First-principles data

orthorhombic SrYCuSe3 [Cmcm], mobile electrons; r²SCAN + SOC; thermopower at 300 K for a doping level of 1e+18 cm⁻³: -450 μV/K; thermopower at 300 K for a doping level of 1e+19 cm⁻³: -256 μV/K; thermopower at 300 K for a doping level of 1e+20 cm⁻³: -93 μV/K; thermopower at 300 K for a doping level of 1e+21 cm⁻³: -25 μV/K
majindeite (Mg2Mo3O8), hole-type charge carriers; r²SCAN+U + SOC (remark: The holes are so heavy that they may hop rather than move in bands, which the calculation assumes); thermopower at 300 K for a doping level of 1e+18 cm⁻³: 825 μV/K; thermopower at 300 K for a doping level of 1e+19 cm⁻³: 626 μV/K; thermopower at 300 K for a doping level of 1e+20 cm⁻³: 428 μV/K; thermopower at 300 K for a doping level of 1e+21 cm⁻³: 228 μV/K
tetragonal BeSiSb2 [I-42d], mobile electrons; HSE06 + SOC; thermopower at 300 K for a doping level of 1e+18 cm⁻³: -416 μV/K; thermopower at 300 K for a doping level of 1e+19 cm⁻³: -226 μV/K; thermopower at 300 K for a doping level of 1e+20 cm⁻³: -86 μV/K; thermopower at 300 K for a doping level of 1e+21 cm⁻³: -33 μV/K
AgBiMo4O14 [I4], holes; r²SCAN + SOC (remark: The holes are so heavy that they may hop rather than move in bands, which the calculation assumes); thermopower at 300 K for a doping level of 1e+18 cm⁻³: 756 μV/K; thermopower at 300 K for a doping level of 1e+19 cm⁻³: 557 μV/K; thermopower at 300 K for a doping level of 1e+20 cm⁻³: 357 μV/K; thermopower at 300 K for a doping level of 1e+21 cm⁻³: 146 μV/K
triclinic Al11O15N [P1], hole-type charge carriers; r²SCAN + SOC; thermopower at 300 K for a doping level of 1e+18 cm⁻³: 715 μV/K; thermopower at 300 K for a doping level of 1e+19 cm⁻³: 517 μV/K; thermopower at 300 K for a doping level of 1e+20 cm⁻³: 319 μV/K; thermopower at 300 K for a doping level of 1e+21 cm⁻³: 128 μV/K
hexagonal Pt2Si, hole-type charge carriers; r²SCAN + SOC (remark: The undoped crystal's own electrons and holes change the coefficient by 10 μV/K or more up to 10²¹ per cm³ at 300 K, up to 10²¹ at 600 K and up to 10²¹ at 900 K, and the second set's often at heavier doping and lower temperature too. Those values hang on the overlap, and on giving electrons and holes the same relaxation time. HSE06 gives these bands no gap); thermopower at 300 K for a doping level of 1e+18 cm⁻³: 7 μV/K; thermopower at 300 K for a doping level of 1e+19 cm⁻³: 7 μV/K; thermopower at 300 K for a doping level of 1e+20 cm⁻³: 7 μV/K; thermopower at 300 K for a doping level of 1e+21 cm⁻³: 7 μV/K
triclinic SrGe2O5 [P-1], hole-type charge carriers; r²SCAN + SOC; thermopower at 300 K for a doping level of 1e+18 cm⁻³: 722 μV/K; thermopower at 300 K for a doping level of 1e+19 cm⁻³: 524 μV/K; thermopower at 300 K for a doping level of 1e+20 cm⁻³: 327 μV/K; thermopower at 300 K for a doping level of 1e+21 cm⁻³: 137 μV/K
cubic LuRh3C [Pm-3m], mobile electrons; r²SCAN + SOC (remark: The undoped crystal's own electrons and holes change the coefficient by 10 μV/K or more up to 10²¹ per cm³ at 300 K, up to 10²¹ at 600 K and up to 10²¹ at 900 K, and the second set's often at heavier doping and lower temperature too. Those values, of which some even have their sign reversed, hang on the overlap, and on giving electrons and holes the same relaxation time. r2SCAN can close a real gap. HSE06 gives these bands no gap); thermopower at 300 K for a doping level of 1e+18 cm⁻³: -11 μV/K; thermopower at 300 K for a doping level of 1e+19 cm⁻³: -11 μV/K; thermopower at 300 K for a doping level of 1e+20 cm⁻³: -14 μV/K; thermopower at 300 K for a doping level of 1e+21 cm⁻³: -18 μV/K
orthorhombic SrPtO3 [Cmcm], hole-type charge carriers; HSE06 + SOC; thermopower at 300 K for a doping level of 1e+18 cm⁻³: 758 μV/K; thermopower at 300 K for a doping level of 1e+19 cm⁻³: 560 μV/K; thermopower at 300 K for a doping level of 1e+20 cm⁻³: 362 μV/K; thermopower at 300 K for a doping level of 1e+21 cm⁻³: 170 μV/K
triclinic C18H26K2N2O4S4 [P-1], hole-type charge carriers; HSE06 + SOC (remark: The holes are so heavy that they may hop rather than move in bands, which the calculation assumes); thermopower at 300 K for a doping level of 1e+18 cm⁻³: 691 μV/K; thermopower at 300 K for a doping level of 1e+19 cm⁻³: 492 μV/K; thermopower at 300 K for a doping level of 1e+20 cm⁻³: 292 μV/K; thermopower at 300 K for a doping level of 1e+21 cm⁻³: 80 μV/K
trigonal Ag2InAlO4 [P-3m1], hole-type charge carriers; HSE06 + SOC; thermopower at 300 K for a doping level of 1e+18 cm⁻³: 780 μV/K; thermopower at 300 K for a doping level of 1e+19 cm⁻³: 582 μV/K; thermopower at 300 K for a doping level of 1e+20 cm⁻³: 384 μV/K; thermopower at 300 K for a doping level of 1e+21 cm⁻³: 184 μV/K
rhombohedral BaCa6O(PO4)4 [R-3m], mobile electrons; HSE06 + SOC; thermopower at 300 K for a doping level of 1e+18 cm⁻³: -422 μV/K; thermopower at 300 K for a doping level of 1e+19 cm⁻³: -230 μV/K; thermopower at 300 K for a doping level of 1e+20 cm⁻³: -78 μV/K; thermopower at 300 K for a doping level of 1e+21 cm⁻³: -15 μV/K